crystal & case & theory & remark & removal energy of the most easily removed site found, with surface species providing any ligands [eV] \\
\hline
initially bare Nb(110), after adsorbing 13.0 O per nm² & removal of one surface atom as NbO2(g), 0.92 nm² cell & rev-vdW-DF2//r2SCAN+rVV10 & not checked against measurements; an upper bound & 7.51 \\
Si$_{0.5}$Ge$_{0.5}$(100)-p(2×2) buckled dimers + 9.8 F/nm² (adsorbed on the bare surface) & removal of one surface atom as SiF4(g), surface unit cell of 1.23 nm² & HSE06//r2SCAN+rVV10 & not checked against measurements; a rebuilt layer, which a real surface needn't reach; an upper bound; one random arrangement of the alloy & 1.66 \\
rearranged bare β-Si$_3$N$_4$(0001) after hydrogen adsorption to a coverage of 12.0 nm⁻² & removal of one surface atom as NH3(g), surface unit cell of 1.50 nm² & r2SCAN+rVV10 & not checked against measurements; a rebuilt layer, which a real surface needn't reach; an upper bound & 5.37 \\
Ge(100)(2×1)-H (one H atop each dimer atom) with 1.6 F per nm² substituted for H & removal of one surface atom as GeF2(g), surface unit cell of 1.28 nm² & HSE06//r2SCAN+rVV10 & not checked against measurements; an upper bound & 3.85 \\
reconstructed SrO-terminated tetragonal SrTiO$_3$(001) after hydroxylation, with bridging OH on two Sr and lattice OH, carrying 5.0 adsorbed HF per nm² & removal of one surface atom as SrF2(g), surface unit cell of 1.21 nm² & RPBE//r2SCAN+rVV10 & not checked against measurements; a rebuilt layer, which a real surface needn't reach; an upper bound & 2.48 \\
HBr-adsorbed Cu$_2$O(111) (surface density 4.8 HBr nm⁻², no preadsorbed species) & removal of one surface atom as CuBr(g), surface unit cell of 1.24 nm² & rev-vdW-DF2//r2SCAN+rVV10 & not checked against measurements; a rebuilt layer, which a real surface needn't reach; an upper bound & 2.61 \\
pristine monoclinic HfO$_2$(-111) slab after adding 5.3 HCl per nm² as adsorbate & removal of one surface atom as H2O(g), surface unit cell of 1.31 nm² & RPBE//r2SCAN+rVV10 & not checked against measurements; a rebuilt layer, which a real surface needn't reach; an upper bound & 0.83 \\
Cl-covered In$_{0.5}$Ga$_{0.5}$As(110) at a coverage of 8.2 Cl atoms/nm², starting from the clean surface & removal of one surface atom as AsCl3(g), surface unit cell of 1.46 nm² & rev-vdW-DF2//r2SCAN+rVV10 & not checked against measurements; a rebuilt layer, which a real surface needn't reach; an upper bound; the alloy is an ordered stand-in & 2.38 \\
initially bare Ru(10-10), after adsorbing 8.7 Cl per nm² & removal of one surface atom as RuCl3(g), 0.92 nm² cell & RPBE//r2SCAN+rVV10 & not checked against measurements; an upper bound; its electronic state is in doubt; r2SCAN+rVV10's magnetism here may be an artefact & 4.91 \\
Cl-for-H exchanged 4H-SiC(000-1) (12.2 per nm²) starting from one H on every top C & removal of one surface atom as SiCl4(g), surface unit cell of 0.98 nm² & HSE06//r2SCAN+rVV10 & not checked against measurements; a rebuilt layer, which a real surface needn't reach; an upper bound; on the hexagonally stacked one of this polytype's two terraces & 5.08 \\
HBr-adsorbed a-Al$_2$O$_3$ (2.7 HBr/nm², initially bare surface) & removal of one surface atom as H2O(g), surface unit cell of 1.11 nm² & rev-vdW-DF2//r2SCAN+rVV10 & not checked against measurements; a rebuilt layer, which a real surface needn't reach; an upper bound; one patch of a glass that a learned potential made & 2.21 \\
initially bare Ir(100), after adsorbing 20.4 O per nm² & removal of one surface atom as Ir(g), 1.18 nm² cell & RPBE//r2SCAN+rVV10 & not checked against measurements; a rebuilt layer, which a real surface needn't reach; an upper bound; r2SCAN+rVV10's magnetism here may be an artefact; this coverage is unstable against its neighbours, or a lower structure was missed & 5.94 \\
initially bare W(110), after adsorbing 1.2 Br per nm² & removal of one surface atom as W(g), 0.85 nm² cell & r2SCAN+rVV10 & not checked against measurements; an upper bound & 9.88 \\
initially bare ZrN(100) with 1.2 × 10¹⁴ N cm⁻² replaced by O & removal of one surface atom as NO(g), surface unit cell of 0.84 nm² & rev-vdW-DF2//r2SCAN+rVV10 & not checked against measurements; an upper bound & 10.13 \\
GaN(0001) with 3.8 × 10¹⁴ HF/cm² adsorbed on an initial termination of 75% Ga–OH and 25% Ga–H$_2$O & removal of one surface atom as NH3(g), surface unit cell of 1.05 nm² & rev-vdW-DF2//r2SCAN+rVV10 & not checked against measurements; a rebuilt layer, which a real surface needn't reach; an upper bound; the polar slab has an unscreened field; the starting surface has a lower form & 1.52 \\
H-covered GaAs(110) at a coverage of 13.3 H atoms/nm², starting from the clean surface & removal of one surface atom as GaH2(g), surface unit cell of 1.35 nm² & HSE06//r2SCAN+rVV10 & not checked against measurements; a rebuilt layer, which a real surface needn't reach; an upper bound & 3.87 \\
C54-TiSi$_2$(001), restructured from the clean surface, after adsorbing 7.7 O per nm² & removal of one surface atom as SiO(g), surface unit cell of 1.57 nm² & rev-vdW-DF2//r2SCAN+rVV10 & not checked against measurements; a rebuilt layer, which a real surface needn't reach; an upper bound; r2SCAN+rVV10's magnetism here may be an artefact & 3.47 \\
clean Al(100) surface after uptake of 12.6 I atoms/nm² & removal of one surface atom as AlI(g), surface unit cell of 1.27 nm² & r2SCAN+rVV10 & not checked against measurements; a lower structure may exist; a rebuilt layer, which a real surface needn't reach; an upper bound; its electronic state is in doubt; may include the layer's own relaxation & 1.25 \\
initially bare Si(111), with adatoms and rest atoms (2×2), after adsorbing 15.6 F per nm² & removal of one surface atom as SiF3(g), 1.53 nm² cell & r2SCAN+rVV10 & not checked against measurements; a rebuilt layer, which a real surface needn't reach; an upper bound & 3.15 \\
GeO$_2$(110) (rutile, initially clean) following 1:2 O-to-F exchange of 3.7 O/nm² & removal of one surface atom as GeF4(g), surface unit cell of 1.07 nm² & rev-vdW-DF2//r2SCAN+rVV10 & not checked against measurements; an upper bound; sensitive to the slab's thickness & 2.96 \\
F-covered HfN(100) at a coverage of 14.7 F atoms/nm², starting from the clean surface & removal of one surface atom as HfF(g), surface unit cell of 0.81 nm² & rev-vdW-DF2//r2SCAN+rVV10 & not checked against measurements; a rebuilt layer, which a real surface needn't reach; an upper bound; r2SCAN+rVV10's magnetism here may be an artefact & 7.51 \\
O-covered InP(110) at a coverage of 0.7 O atoms/nm², starting from the clean surface & removal of one surface atom as InO(g), surface unit cell of 1.47 nm² & rev-vdW-DF2//r2SCAN+rVV10 & not checked against measurements; an upper bound; this coverage is unstable against its neighbours, or a lower structure was missed & 5.19 \\
clean Au(100) surface after uptake of 3.0 F atoms/nm² & removal of one surface atom as AuF(g), surface unit cell of 1.34 nm² & RPBE//r2SCAN+rVV10 & not checked against measurements; an upper bound & 2.25 \\
anatase TiO$_2$ (001), hydroxylated with 4.7 terminal OH per nm², at a HF coverage of 4.7 per nm² & removal of one surface atom as TiF4(g), surface unit cell of 1.28 nm² & RPBE//r2SCAN+rVV10 & not checked against measurements; a rebuilt layer, which a real surface needn't reach; an upper bound & 1.80 \\
initially bare cubic TaN(100), after adsorbing 10.4 O per nm² & removal of one surface atom as Ta(g), 0.77 nm² cell & rev-vdW-DF2//r2SCAN+rVV10 & not checked against measurements; a lower structure may exist; a rebuilt layer, which a real surface needn't reach; an upper bound; r2SCAN+rVV10's magnetism here may be an artefact; the slab may be too thin; the starting surface has a lower form & 10.18 \\
initially bare a-InGaZnO$_4$ after replacement of 3.4 O/nm² with F (2 F per O replaced) & removal of one surface atom as InF3(g), surface unit cell of 1.16 nm² & rev-vdW-DF2//r2SCAN+rVV10 & not checked against measurements; a rebuilt layer, which a real surface needn't reach; an upper bound; one patch of a glass that a learned potential made & 4.31 \\
hydroxylated bixbyite Y$_2$O$_3$(111) (3.1 bridging OH/nm²) after adsorption of 0.5 HCl/nm² & removal of one surface atom as H2O(g), surface unit cell of 1.94 nm² & r2SCAN+rVV10 & not checked against measurements; an upper bound & 2.20 \\
initially bare rutile SnO2(110), after adsorbing 1.6 HF per nm² & removal of one surface atom as H2O(g), 1.29 nm² cell & RPBE//r2SCAN+rVV10 & not checked against measurements; an upper bound; sensitive to the slab's thickness & 3.20 \\
restructured bare (001) surface of monoclinic ZrO$_2$ following uptake of 8.4 HBr per nm² & removal of one surface atom as H2O(g), surface unit cell of 1.07 nm² & RPBE//r2SCAN+rVV10 & not checked against measurements; a rebuilt layer, which a real surface needn't reach; an upper bound & 0.01 \\
clean Ta(110) surface after uptake of 26.1 O atoms/nm² & removal of one surface atom as TaO(g), surface unit cell of 0.92 nm² & r2SCAN+rVV10 & not checked against measurements; a rebuilt layer, which a real surface needn't reach; an upper bound & 7.80 \\
diamond(100)-(2×1), with one H on each dimer atom, after adsorbing 7.9 O per nm² & removal of one surface atom as CO2(g), surface unit cell of 1.01 nm² & RPBE//r2SCAN+rVV10 & not checked against measurements; an upper bound & 1.17 \\
AlN(0001) with 1.0 × 10¹⁴ HCl/cm² adsorbed on an initial termination of 75% Al–OH and 25% Al–H$_2$O & removal of one surface atom as NH3(g), surface unit cell of 1.00 nm² & HSE06//r2SCAN+rVV10 & not checked against measurements; a rebuilt layer, which a real surface needn't reach; an upper bound; the polar slab has an unscreened field; the starting surface has a lower form & 0.91 \\